Compound  System  Method  Remark  Result
(benzene)(1,3-cyclohexadiene)ruthenium adsorbed on bare β-Mo2N(001)  molecular adsorbate, areal density 0.69 nm⁻²  r²SCAN+rVV10  partly dissociated, with a bond stretched by over 18%; the surface is metastable, as it has a lower form  change in work function on adsorption (ΔΦ) -0.38 eV
TiCl adsorbed on Al-terminated Al3Ti(110) precovered with 10.7 C per nm²  in-plane cell area 1.4 nm²  rev-vdW-DF2  the surface itself rearranges; an adsorbed state may be short-lived; the layer has a lower arrangement that the search missed; may include a further rebuilding of the surface  ΔΦ_ads -0.05 eV; highest harmonic wavenumber of the adsorbate 313 1/cm
HCl adsorbed on Al-terminated Al3Ta(110) precovered with 9.3 C per nm²  in-plane cell area 1.4 nm²  rev-vdW-DF2  the surface itself rearranges; an adsorbed state may be short-lived; the layer has a lower arrangement that the search missed; the search may have missed a lower arrangement of the layer; may include a further rebuilding of the surface  ΔΦ_ads 0.23 eV; highest harmonic wavenumber of the adsorbate 1955 1/cm
MoF6 adsorbed on the clean Al(111) surface  molecular adsorbate, areal density 0.91 nm⁻²  r²SCAN+rVV10  at best metastable, as a reacted form is lower in r2SCAN+rVV10  change in work function on adsorption (ΔΦ) 1.36 eV; unsigned net spin moment of the adsorbate by Hirshfeld population analysis 1.97 Bohr magnetons
Al(C2H5)(dmap) adsorbed on Al/Cu-terminated η2-CuAl(001) (axes b < c < a)  dmap: 1-dimethylamino-2-propoxide  rev-vdW-DF2  -  work function shift on adsorption at 1 adsorbate per 1.48 nm² -1.21 eV; highest harmonic wavenumber of the adsorbate 3053 1/cm